Within r²SCAN+rVV10, Rb2SiOSe2 in C2/m, #12 is found to have a selenium 4p occupation number per atom of 4.9 and a selenium 4p band centre (filled states only, valence band top at zero) of -1.05 eV.